BaPb3O4 (space group P-3m1, #164) / r2SCAN+rVV10 / density ρ: 7.10 g/cm^3 / formation energy ΔEcp relative to the most competing phases: 132 meV/atom / atomization energy per atom: 4.45 eV/atom
LiFeSi3O8 (space group P-1) / r2SCAN+U / shear modulus G: 33 GPa / elastic modulus (E): 84 GPa
Zr5Ga2C3 (space group R-3m, #166) / r2SCAN / density ρ: 6.46 g/cm^3 / formation energy ΔEcp relative to the most competing phases: 16 meV/atom / atomization energy per atom: 6.58 eV/atom / density of states at the Fermi level: 0.26 per eV per atom
Ca3UO6 (space group R-3) / the study of doping limits (r2SCAN, against HSE06's band edges) / n-type doping limit (E_CBM − EF): -0.524 eV / p-type doping limit relative to the valence band maximum: 0.80 eV
TlMgF3 (space group P63/mmc), (11-20) surface / r2SCAN / surface energy: 0.54 J m-2
Na2Cu4In3 (space group C2/m, #12) / r2SCAN / volume per atom: 17.8 A^3/atom
BaMg15Cd8Te8Se16 (space group P1, #1), (-131) face / r2SCAN / surface energy: 0.36 J m-2
Zn15OsO16 (space group P1, #1) / r2SCAN / magnetic moment per atom: 0.12 μB per atom
β-LiAsSe2, neutral point defect v_Se, Se-rich regime / r2SCAN / E_f: 1.08 eV
Ag8Au(BC4N4)7(CN)4 (space group Cm, #8) / r2SCAN / shear modulus G: 3 GPa / elastic modulus (E): 9 GPa
Ni5Rh6 (space group P-1, #2) / r2SCAN / elongation of the crystal's equilibrium form: 1.009 / equilibrium morphology flatness: 1.01 / weighted surface energy of the Wulff shape: 2.13 J m-2 / energy of formation of a 5 nm nanocrystal: 0.253 eV/atom / sphericity of the Wulff shape: 0.91
RhO2 (space group P42/mnm, #136), (310) face / r2SCAN / surface energy: 1.85 J m-2
Ti5VC6 (space group C2/m, #12) / r2SCAN / elongation of the crystal's equilibrium form: 1 / equilibrium morphology flatness: 1 / weighted surface energy of the Wulff shape: 1.634 J m-2 / energy of formation of a 5 nm nanocrystal: -0.761 eV/atom / sphericity of the Wulff shape: 0.81
BaSrHfZrO6 (space group F-43m) / r2SCAN / shear modulus G: 99 GPa / elastic modulus (E): 247 GPa
ScTi2N3 (space group Immm, #71), (103) face / r2SCAN / surface energy: 1.45 J m-2
KLuO2 (space group R-3m, #166) / r2SCAN+rVV10 / volume per atom: 15.0 A^3/atom